[PBEsol+SOC] β-uranium disilicide(11-20) surface, 6.0 Å thin film: N(E) within ~0.2 eV of EF = 2.019 states/eV per atom